DFT results

C<sub>4</sub>NbTa<sub>2</sub>Ti (P4/mmm), (110)-oriented surface, 11.0 Å film / DFT-r2SCAN / mean distance to the nearest neighbour: 2.146 Å / distance between the film's outermost nuclei: 9.086 Å / shortest distance between two atoms: 2.075 Å